Calculated properties

interstitial O atom beneath the Ru(0001) surface, least tightly bound of 6 adsorbed O per cell (10.5 per nm²), incorporated at its most favorable site up to 2.15 Å into the slab, with the others kept on the surface
functional: rev-vdW-DF2
remark: this method missed its lab check on pure metals
energy with respect to surface-adsorbed O: 2.48 eV

interstitial O beneath the TiN(100) surface, O adlayer at 5.6 at./nm² (4 at./cell), most weakly held atom buried at its energetically preferred site 2.15–4.3 Å down, rest of the layer still on the surface
functional: BEEF-vdW on rescaled rev-vdW-DF2 geometries
remark: the same calculation in rev-vdW-DF2 missed its lab check on pure metals; metastable, as a structure with a displaced host atom lies over 1 eV lower; reference state: metastable, as a structure with a displaced host atom lies lower
energy with respect to surface-adsorbed O: 3.53 eV